{"formula": "Cd2TiGeO6", "sg": "R3", "case": "+1% biaxial strain in the (0001) plane", "xc": "PBE", "energy relative to the unstrained cell [meV/atom]": 2.304, "mean in-plane stress, positive in tension [GPa]": 3.211}